MP2 (Psi4) gives F2(HO)Si–OCF3 a Si–O bond strength of 6.150 eV.